Compound, System, Functional, Remark, Result
BAs (F-43m) with S on 1.56% of the As sites (5.7×10²⁰ cm⁻³), "periodic array of neutral dopants, at the undoped r2SCAN lattice", r2SCAN meta-GGA, not checked against measurements, average relative change in lattice parameter for an unconstrained cell -0.076 %; Δa/a per unit doping concentration -1.34 Å3; calculated band gap change due to dopant-induced lattice strain alone -0.002 eV
"AlP:Si (F-43m, [Si] = 1.5×10²¹ cm⁻³, 6.25% of the P sublattice)", "neutral dopants in a periodic supercell, undoped r2SCAN lattice parameters", r2SCAN meta-GGA, not checked against measurements, average relative change in lattice parameter for an unconstrained cell 0.294 %; Δa/a per unit doping concentration 1.93 Å3; calculated band gap change due to dopant-induced lattice strain alone 0.016 eV
"Sc-doped GaSb (F-43m, 5.5×10²⁰ cm⁻³, 3.12% of Ga sites substituted)", "periodically repeated neutral impurities, r2SCAN+rVV10 lattice of the pure host", r2SCAN meta-GGA, -, average relative change in lattice parameter for an unconstrained cell 0.281 %; Δa/a per unit doping concentration 5.12 Å3
Si (Fd-3m) with Be on 3.12% of the Si sites (1.5×10²¹ cm⁻³), "periodic array of neutral dopants, at the undoped r2SCAN lattice", r2SCAN meta-GGA, -, average relative change in lattice parameter for an unconstrained cell -0.332 %; Δa/a per unit doping concentration -2.14 Å3
rutile GeO2 (P42/mnm) with a 2.08% Cl fraction on the O sublattice (1.5×10²¹ cm⁻³), "neutral dopants in a periodic supercell, undoped r2SCAN lattice parameters", r2SCAN meta-GGA, not checked against measurements, average relative change in lattice parameter for an unconstrained cell 0.966 %; relative change in lattice parameter c on relaxing the cell 0.771 %; fractional change in lattice spacing normal to c if the supercell were relaxed 1.063 %; Δa/a per unit doping concentration 6.47 Å3; calculated band gap change due to dopant-induced lattice strain alone -0.382 eV
hexagonal InN (P63mc) with Si substituting for 6.25% of the In atoms (2.0×10²¹ cm⁻³), "neutral dopants in a periodic supercell, undoped r2SCAN lattice parameters", r2SCAN meta-GGA, not checked against measurements, average relative change in lattice parameter for an unconstrained cell -0.853 %; relative change in lattice parameter c on relaxing the cell -0.770 %; fractional change in lattice spacing normal to c if the supercell were relaxed -0.895 %; Δa/a per unit doping concentration -4.26 Å3
W-doped Zn2SnO4 (P4122) with 6.25% of the Sn sites substituted (7.7×10²⁰ cm⁻³), "neutral dopants in a periodic supercell, undoped r2SCAN lattice parameters", r2SCAN meta-GGA, not checked against measurements, average relative change in lattice parameter for an unconstrained cell 0.102 %; relative change in lattice parameter c on relaxing the cell 0.104 %; fractional change in lattice spacing normal to c if the supercell were relaxed 0.101 %; Δa/a per unit doping concentration 1.32 Å3; calculated band gap change due to dopant-induced lattice strain alone -0.013 eV
heavily oxygen-doped GaAlAs2 (P-4m2) with 6.25% arsenic-site substitution (1.4×10²¹ cm⁻³), "ordered alloy, periodic array of neutral dopants, at the undoped r2SCAN lattice, site symmetry mm2", r2SCAN meta-GGA, "not checked against measurements; another form is close in energy, and other methods may prefer it", average relative change in lattice parameter for an unconstrained cell -0.477 %; relative change in lattice parameter c on relaxing the cell 0.804 %; fractional change in lattice spacing normal to c if the supercell were relaxed -1.118 %; Δa/a per unit doping concentration -3.49 Å3; calculated band gap change due to dopant-induced lattice strain alone 0.010 eV
O-doped 3C-SiC (F-43m) with 3.12% of the Si sites substituted (1.5×10²¹ cm⁻³), "periodic array of neutral dopants, at the undoped r2SCAN lattice, site symmetry mm2", r2SCAN meta-GGA, not checked against measurements, average relative change in lattice parameter for an unconstrained cell 0.070 %; Δa/a per unit doping concentration 0.46 Å3; calculated band gap change due to dopant-induced lattice strain alone 0.001 eV
InSb (F-43m) with Si on 3.12% of the In sites (4.5×10²⁰ cm⁻³), "periodic array of neutral dopants, at the undoped r2SCAN+rVV10 lattice", r2SCAN meta-GGA, "not checked against measurements; rough, as the carriers share unlike valleys", average relative change in lattice parameter for an unconstrained cell -0.102 %; Δa/a per unit doping concentration -2.27 Å3; calculated band gap change due to dopant-induced lattice strain alone 0.019 eV
c-Ge (Fd-3m) at a substitutional V doping level of 3.4×10²⁰ cm⁻³ (atomic fraction 0.781%), "neutral dopants in a periodic supercell, undoped r2SCAN lattice parameters", r2SCAN meta-GGA, -, average relative change in lattice parameter for an unconstrained cell 0.047 %; Δa/a per unit doping concentration 1.37 Å3
"MgZnO2 (Pmc2₁) with Ce replacing 3.12% of the Mg atoms, a dopant density of 6.6×10²⁰ cm⁻³", "atomically ordered alloy, neutral dopants on a regular lattice, r2SCAN cell of the dopant-free crystal", r2SCAN meta-GGA, not checked against measurements, average relative change in lattice parameter for an unconstrained cell 0.407 %; relaxed-cell strain along a 0.564 %; strain along the b axis on full cell relaxation 0.345 %; relative change in lattice parameter c on relaxing the cell 0.311 %; Δa/a per unit doping concentration 6.15 Å3; calculated band gap change due to dopant-induced lattice strain alone -0.034 eV
rhombohedral InGaZnO4 (R3m) with As substituting for 11.1% of the In (1.4×10²¹ dopants per cm³), "Ga and Zn in separate layers, periodic neutral dopants, undoped r2SCAN lattice, site symmetry m", r2SCAN meta-GGA, "not checked against measurements; another form is close in energy, and other methods may prefer it", average relative change in lattice parameter for an unconstrained cell 0.062 %; relative change in lattice parameter c on relaxing the cell 0.073 %; fractional change in lattice spacing normal to c if the supercell were relaxed 0.056 %; Δa/a per unit doping concentration 0.45 Å3; calculated band gap change due to dopant-induced lattice strain alone -0.007 eV
rhombohedral InGaZnO4 (R3m) with Sb substituting for 11.1% of the Zn (1.4×10²¹ dopants per cm³), "Ga and Zn in separate layers, periodic neutral dopants, undoped r2SCAN lattice, site symmetry m", r2SCAN meta-GGA, "not checked against measurements; another form is close in energy, and other methods may prefer it", average relative change in lattice parameter for an unconstrained cell 0.624 %; relative change in lattice parameter c on relaxing the cell 1.057 %; fractional change in lattice spacing normal to c if the supercell were relaxed 0.408 %; Δa/a per unit doping concentration 4.58 Å3; calculated band gap change due to dopant-induced lattice strain alone -0.083 eV
Si3Ge (P-4m2) with a substitutional N concentration of 1.9×10²⁰/cm³ (1.56% of Ge lattice sites), "ordered alloy, periodic array of neutral dopants, at the undoped r2SCAN lattice, site symmetry m", r2SCAN meta-GGA, "not checked against measurements; another form is close in energy, and other methods may prefer it", average relative change in lattice parameter for an unconstrained cell -0.133 %; relative change in lattice parameter c on relaxing the cell -0.122 %; fractional change in lattice spacing normal to c if the supercell were relaxed -0.138 %; Δa/a per unit doping concentration -7.04 Å3; calculated band gap change due to dopant-induced lattice strain alone -0.010 eV
Fd-3m Si_(1−x)N_x with x = 0.463% (2.3×10²⁰ substitutional N atoms per cm³), "periodic impurity array (q = 0), undoped r2SCAN latt. params., site sym. 3m", r2SCAN meta-GGA, "another form is close in energy, and other methods may prefer it", average relative change in lattice parameter for an unconstrained cell -0.141 %; Δa/a per unit doping concentration -6.13 Å3